DFT results

compound & case & functional & remark & lower limit of the common logarithm of the Mo(110)-to-Si$_{3}$N$_{4}$ uptake-rate ratio at 550 °C & upper estimate of log10 of the uptake rate on Mo(110) relative to Si$_{3}$N$_{4}$ at 550 °C \\
\hline
pristine Mo(110) compared with an amorphous Si$_{3}$N$_{4}$ surface carrying 4.3 NH$_{2}$ and 4.3 NH groups per nm² & initial uptake of MoCl5 after the inhibitor acetylacetone (enol) (100 Pa; a layer with a one-molecule gap in each cell wherever it stays), precursor at 10 Pa & transition-state theory on rev-vdW-DF2//r2SCAN+rVV10 (no better than guessing on published processes) & this method missed its lab check on sticking probabilities; first steps on ideal surfaces, not a film's selectivity; one patch of a glass that a learned potential made; the limits are for a further step that takes 1 s or no time; the slab has a lower form; this approach missed its lab check on selectivity; uptake on Mo(110) may be too high; uptake on Si3N4 may be too high & -2.7 & 1.4 \\